Q: What does EV93 give for the (11-20) face of ZrNbRuC (#187) (film 4.7 angstroms in thickness)?
A: The calculated energy gap is 0.00 eV.

Q: What does WC give for the (001) face of Na<sub>5</sub>GaGe<sub>2</sub> (#11) (film 8.1 angstroms in thickness)?
A: The calculated smallest direct gap is 0.332 eV.